Simulation summary

ScNbNi2Sn2 (space group No. 122) / r2SCAN meta-GGA / bulk elastic modulus: 131 GPa
DyBiSe3 (space group No. 160) / r²SCAN+rVV10 / bulk elastic modulus: 35 GPa
ZnGeAsP (space group Cc) / r²SCAN+rVV10 / bulk elastic modulus: 80 GPa
ZrCrSi (space group No. 62) / r2SCAN meta-GGA / bulk elastic modulus: 126 GPa
patronite VS4 (space group C2/c) / r²SCAN+rVV10 / bulk elastic modulus: 22 GPa
RbCdBr3 (space group No. 62) / r2SCAN meta-GGA / bulk elastic modulus: 19 GPa
Nb2Cr2C3 (space group No. 63) / r2SCAN meta-GGA / bulk elastic modulus: 217 GPa
MnNi6As (space group No. 123) / r2SCAN meta-GGA / bulk elastic modulus: 191 GPa
Nb2Al3 (space group Fdd2) / r2SCAN meta-GGA / bulk elastic modulus: 149 GPa
Au2SnTeS2 (space group No. 44) / r²SCAN+rVV10 / bulk elastic modulus: 42 GPa
BaCuO2 (space group Cmcm) / r2SCAN meta-GGA / bulk elastic modulus: 80 GPa [lab value: BaCuO2 (Im-3m): bulk modulus = 114 GPa]
Ni11Ge2Te4 (space group No. 99) / r²SCAN+rVV10 / bulk elastic modulus: 69 GPa